Computed values

Task: estimate the scalar-relativistic CCSD(T) result for an isolated pair of neutral Be and Cu atoms (lowest electronic state found, relative to the separate atoms) (remark: not checked against measurements).
Answer: interaction energy (0.1 Å apart) 8266.1 eV, interaction energy (0.125 Å apart) 5764.4 eV, interaction energy (0.15 Å apart) 4200.4 eV, interaction energy (0.2 Å apart) 2401.8 eV, interaction energy (0.25 Å apart) 1471.3 eV and interaction energy (0.3 Å apart) 956.1 eV

Q: What does r²SCAN give for a Zn atom (neighbours O at 1.86, 1.87 and 2.02 Å; nearest metal Zn at 2.79 Å; 1.94 Å from the defect) at an O vacancy (charge +1; the missing O was bonded to 1 Ga and 2 Zn; nearest metals Ga at 1.6 Å, Zn at 1.9 Å, Zn at 1.9 Å, Zn at 3.4 Å and Zn at 3.5 Å) in amorphous gallium zinc oxide with an atomic Ga:Zn ratio of 1:1 (remark: a learned potential made the glass; this form is never the stable one in HSE06)?
A: The net s spin on the atom (in its PAW sphere) is 0.008 electrons, the net p spin on the atom (in its PAW sphere) is 0.018 electrons and the net d spin on the atom (in its PAW sphere) is 0.017 electrons.

Task: estimate the r²SCAN result for interstitial Cd in diamond cubic Si in Fd-3m (in its lowest form at each charge).
Answer: isotropic principal value of the elastic dipole (positive if it expands the crystal) (charge +2, Fermi level at the valence band top) 11.9 eV

Q: What does r2SCAN+rVV10 give for the reaction O-H* + Ru(tmm)(CO)3 → O-Ru(CO)3(tmm·H)* (Ru(tmm)(CO)3 = tricarbonyl(trimethylenemethane)ruthenium) at a full inhibitor layer of bis(dimethylamino)dimethylsilane (bound by SiMe2(NMe2)2 + H* → SiC4H12N* + C2H7N; 1.7 per nm²), less one molecule per cell, on amorphous HfO2 with 6.7 OH per nm² (1.19 nm² cell) (remark: one patch of a glass that a learned potential made)?
A: The Bader charge of the reacting O atom at the transition state is -1.29 e, the Bader charge of the reacting H atom at the transition state is 0.23 e, the Bader charge of the reacting Ru atom at the transition state is 0.97 e and the Bader charge of the reacting C atom at the transition state is -0.20 e.